First-principles data

Within r²SCAN, rhombohedral Sc2Hf9N12 [R-3m] is found to have a net magnetic moment of 0.00 μB per atom. Within r²SCAN+rVV10, cubic K2CaF4 [Fd-3m] is found to have a formation energy of -3.39 eV per atom.